Computed values

A surface F atom (bonded to 2 Hf; 0.3 Å below the adsorbate-free surface's top heavy atom; one of 2 alike) beside intact adsorbed Hf(NEtMe)4 on F-terminated m-HfO2(-111) (18.3 F nm⁻²) (adsorbate coverage of 0.76 per nm²) was studied in r2SCAN on r2SCAN+rVV10 geometries (remark: the surface is metastable, as it has a lower form; a bond of the surface opens), where its Bader charge of F (ground state) equals -0.75 e, its Bader charge of F (with the core hole, counting its charge) equals -0.01 e and its range of the initial-state F 1s shifts over the like atoms (highest less lowest) equals 0.29 eV.

An F atom (bonded to W, and to Ga of the surface; F-W 2.17 Å, F-surface Ga 1.92 Å) of intact adsorbed WF6 on bare GaN(10-10) surface (adsorbate coverage of 1.01 per nm²) was studied in r2SCAN on r2SCAN+rVV10 geometries (remark: partly dissociated, with a bond stretched by over 18%), where its Bader charge of F (ground state) equals -0.71 e, its Bader charge of F (with the core hole, counting its charge) equals -0.02 e and its adsorbate's gain of Bader electrons with the core hole (which overstates the charge transfer) equals 0.23.

An F atom (bonded to W; F-W 1.83 Å; one of 2 alike) of intact adsorbed WF6 on clean monoclinic ZrO2(-111) slab (adsorbate coverage of 0.75 per nm²) was studied in r2SCAN on r2SCAN+rVV10 geometries (remark: at best metastable, as a reacted form is lower), where its Bader charge of F (ground state) equals -0.55 e.

An F atom (bonded to S; F-S 1.54 Å) of intact adsorbed SF4 on pristine α-Al2O3(0001) (adsorbate coverage of 0.73 per nm²) was studied in r2SCAN on r2SCAN+rVV10 geometries (remark: partly dissociated, with a bond stretched by over 18%; at best metastable, as a reacted form is lower), where its Bader charge of F (ground state) equals -0.66 e.

Within r2SCAN on r2SCAN+rVV10 geometries, an F atom (bonded to C, and to Ti of the surface; one of 2 alike) of intact adsorbed CH2F2 on bare TiN(100) (coverage 0.86 per nm²) is found to have a Bader charge of F (ground state) of -0.68 e.

Fluorine trapped by the vanadium vacancy in vanadium carbide (Fm-3m) (F environment: 5 V + 10 C, off-lattice host C) was studied in r2SCAN (remark: run without spin, though r2SCAN would give the crystal moments), where its Bader charge of F equals -0.83 e and its Bader volume of F equals 9.4 Å³.

Within r2SCAN on r2SCAN+rVV10 geometries, an F atom (bonded to Si, and to Ta of the surface; one of 3 alike) of intact adsorbed SiF4 on bare cubic TaN(100), distorted (coverage 0.65 per nm²) (remark: the thin slab distorts; the surface is metastable, as it has a lower form; partly dissociated, with a bond stretched by over 18%) is found to have a Bader charge of F (ground state) of -0.82 e, a Bader charge of F (with the core hole, counting its charge) of -0.07 e, an adsorbate's gain of Bader electrons with the core hole (which overstates the charge transfer) of 0.47 and a range of the initial-state F 1s shifts over the like atoms (highest less lowest) of 0.09 eV.

An F atom (in F4W; bonded to W; accepting an H bond from O; one of 2 alike) of the adsorbed product of the step O-H* + O-WF5* → (O)2WF4* + HF (earlier: WF6 binds at O-H and loses F as HF) on α-cristobalite SiO2(101) with 4.9 Q³ silanols/nm² (adsorbate coverage of 0.61 per nm²) was studied in r2SCAN on r2SCAN+rVV10 geometries (remark: the product may have lower forms), where its Bader charge of F (ground state) equals -0.63 e.

A surface F atom (bonded to Al; level with the adsorbate-free surface's top heavy atom; F-Al 1.65 Å; one of 2 alike) beside reacted SiMe3Cl (split into C3H9Si (on F) and Cl (on Al)) on AlN(0001), with three F for every four top Al atoms (coverage 1.00 per nm²) was studied in r2SCAN on r2SCAN+rVV10 geometries (remark: the slab has an unscreened polarization field; other products may be lower), where its Bader charge of F (ground state) equals -0.85 e and its Bader charge of F (with the core hole, counting its charge) equals -0.01 e.

Within r2SCAN on r2SCAN+rVV10 geometries, an F atom (bonded to Si and Ge of the surface) of reacted XeF2 (split into Xe (with no bond to the surface), F (on Ge and Si) and F (on Si)) on Cl-terminated Si0.5Ge0.5(100)-(2×1) (one Cl per dimer atom) (adsorbate coverage of 0.82 per nm²) (remark: one random arrangement of the alloy; other products may be lower) is found to have a Bader charge of F (ground state) of -0.85 e, a Bader charge of F (with the core hole, counting its charge) of -0.11 e and an adsorbate's gain of Bader electrons with the core hole (which overstates the charge transfer) of 0.24.

Within r2SCAN, fluorine trapped by the tungsten vacancy in ditungsten carbide (P-31m) (F coordination: 3 W + 1 C) is found to have a Bader charge of F of -0.76 e and a Bader volume of F of 9.4 Å³.

Within r2SCAN, fluorine trapped by the tantalum vacancy in N2TaTi (I4_1/amd) (F coordinated by 6 N + 2 Ta + 1 Ti, one Ti relocated to an Ta site) (remark: the real crystal is probably full of vacancies, unlike this ideal one) is found to have a Bader charge of F of -0.73 e and a Bader volume of F of 8.6 Å³.

Within r2SCAN on r2SCAN+rVV10 geometries, an F atom (bonded to Mo; F-Mo 1.85 Å) of intact adsorbed MoF6 on bare (111)-oriented aluminum surface (adsorbate coverage of 0.91 per nm²) (remark: at best metastable, as a reacted form is lower) is found to have a Bader charge of F (ground state) of -0.59 e, a Bader charge of F (with the core hole, counting its charge) of 0.02 e and an adsorbate's gain of Bader electrons with the core hole (which overstates the charge transfer) of 0.84.

Within r2SCAN on r2SCAN+rVV10 geometries, an F atom (bonded to Sn, and to Cu of the surface; one of 3 alike) of intact adsorbed SnF4 on bare Cu(111) (coverage 1.14 per nm²) (remark: partly dissociated, with a bond stretched by over 18%) is found to have a Bader charge of F (ground state) of -0.75 e, a Bader charge of F (with the core hole, counting its charge) of -0.06 e, an adsorbate's gain of Bader electrons with the core hole (which overstates the charge transfer) of 0.35 and a range of the initial-state F 1s shifts over the like atoms (highest less lowest) of 0.37 eV.